DFT results

formula & symmetry & system & functional & remark & result \\
\hline
Fe2Co3 & P-6m2 & Ir(Co) (site 4 of 4), 16.7% Ir & PBEsol+DMFT & - & largest persistent d-electron local moment in the paramagnet 1.333 Bohr magnetons; maximum instantaneous local moment of a d shell 2.242 Bohr magnetons \\
SrCaNI(11-20) surface & R-3m & 9.6 Å film & DFT-PBEsol & - & E_surf 0.60 J m-2 \\
Zr6C3O2 & C2/m & Vac(O) (q = 0), 33-atom cell, from the pure elements & DFT-PBEsol & - & formation energy E_f 5.58 eV \\
TiCuAl4 & I4/mmm & Zr(Ti), 1 in 4 & rVV10 & - & density of electronic states g(E) within roughly 0.4 eV on either side of the Fermi level 0.810 states/eV per atom \\
V3C & Cmcm & (010) surface, 12.6 Å film & optB88-vdW & - & density of electronic states g(E) within roughly 0.2 eV on either side of the Fermi level 0.860 states/eV per atom \\
ZrRuAl & P31m & Cd(Al), 1 in 9 & MS-PBEl & - & density of electronic states g(E) within roughly 0.4 eV on either side of the Fermi level 0.685 states/eV per atom \\
Co2TeO3Cl2 & P21/m & ultrathin sheet, 1 layer & r²SCAN+rVV10 & - & avg. NN distance r_NN 2.019 Å; thickness t measured between outermost atomic centres 8.539 Å; a-axis length 4.954 Å; lattice parameter b 6.443 Å \\
HfSeTe & P-3m1 & ultrathin sheet, 5 layers & r²SCAN+D3(BJ) & - & avg. NN distance r_NN 2.735 Å; thickness t measured between outermost atomic centres 29.26 Å; mean interlayer spacing ⟨d⟩ 6.495 Å \\
HfNi8(110) surface & I4/mmm & 10.7 Å film & rev-vdW-DF2 & - & workfunction 5.04 eV \\
Pb2ClF5 & I4mm & - & PET-MAD-S 1.6 (machine-learned potential) & - & highest zone-center phonon frequency of the computed cell 495.8 cm-1 \\
Ta2V3Ni & R-3m & Ta(Ni) (q = 0), 24-atom cell & HISS & - & density of electronic states g(E) within roughly 0.4 eV on either side of the Fermi level 0.630 states/eV per atom \\
RhPt2Ga2 & P-3m1 & Ga(Pt) (q = 0), 45-atom cell, from the pure elements & r²SCAN+SOC & - & formation energy E_f 1.45 eV \\
La5Al2Sn & I4/mcm & Al(Sn) (q = 0), 32-atom cell, from the pure elements & DFT-PBEsol & - & formation energy E_f 1.42 eV \\
LiSr2AgO4 & P4/mmm & Ag(Li) (q = 0), 32-atom cell & DFT-PBEsol & doubtful & net μ_spin per cell 0.222 Bohr magnetons; highest spin magnetic moment among all atomic sites 0.065 Bohr magnetons \\
La4InGa3 & R-3m & - & HSE12s & - & density of electronic states g(E) within roughly 0.2 eV on either side of the Fermi level 0.378 states/eV per atom \\
Nb3B2 & P4/mbm & Ga(Nb) (12-fold site), 1 in 18 & DFT-HSE06 & doubtful: it includes the strain energy of another functional's geometry & substitution energy E_sub 0.83 eV \\
Fe5CoPd2Pt2 & Pmm2 & - & r²SCAN+rVV10 & - & density of electronic states g(E) within roughly 0.4 eV on either side of the Fermi level 0.697 states/eV per atom; electron spin polarization in an energy window around E_F -65.34 %; highest spin magnetic moment among all atomic sites 3.322 Bohr magnetons \\
MgZnSeTe & R3m & Bi(Se), 1 in 16 & PBEsol+D3(BJ) & doubtful: it includes the strain energy of another functional's geometry & substitution energy E_sub 3.59 eV \\
Cd4Al6O12Te & I-43m & neutral Al-on-Cd antisite, 46-atom cell, from the pure elements & MACE-MPA-0 (machine-learned potential) & - & formation energy E_f -1.49 eV \\
ZrAu2Al(110) surface & Fm-3m & 9.3 Å film & r²SCAN+SOC & - & calculated energy band gap 0.00 eV \\
BaSrGa2F10 & C2 & - & DFT-r2SCAN & - & atomic volume 16.5 Å^3/atom \\
aluminium oxide (Al2O3) & P21/c & - & DFT-HSE06 & - & min. internuclear distance 1.802 Å \\
Ta2W(001) surface & Cmcm & 9.2 Å film & r²SCAN+SOC & - & workfunction 4.93 eV \\
Ta5Pd & Cmmm & (010) surface, 6.7 Å film & EAM (force field) & - & E_surf 2.21 J m-2 \\
In5P3As2 & C2/m & Sn substituting for P (site 2 of 2), 1 in 9 & HISS & - & density of electronic states g(E) within roughly 0.4 eV on either side of the Fermi level 0.360 states/eV per atom \\
Zr2MoSi2 & P4/mbm & - & DFT-HSE06 & - & density of electronic states g(E) within roughly 0.4 eV on either side of the Fermi level 0.285 states/eV per atom; C11 128.5 GPa; C12 323.9 GPa; C13 109.3 GPa; C33 271.4 GPa; C44 145.8 GPa \\
Ag2SnTe3 & Cc & - & DFT-PBEsol & - & a-axis length 7.764 Å; lattice parameter b 13.54 Å; unit-cell parameter c 7.814 Å \\
beryllium selenide (BeSe) & P-3m1 & - & rev-vdW-DF2 & - & atomic volume 18.4 Å^3/atom \\
SnGe3 & C2/m & Vac(Sn) (q = 0) (next to 4 Ge), 32-atom cell, Sn-rich & PET-OMat-S (machine-learned potential) & - & formation energy E_f 2.27 eV \\
Ca4Mg(110) surface & I4/m & 13.6 Å film & r²SCAN+rVV10 & - & E_surf 0.60 J m-2 \\
SnZnGe2O6 & R3 & - & DFT-PBEsol & - & density of electronic states g(E) within roughly 0.4 eV on either side of the Fermi level 0.131 states/eV per atom \\
Ta2AgAl3 & P63/mmc & neutral Al-on-Ag antisite, 36-atom cell & r²SCAN-L & - & density of electronic states g(E) within roughly 0.4 eV on either side of the Fermi level 0.291 states/eV per atom \\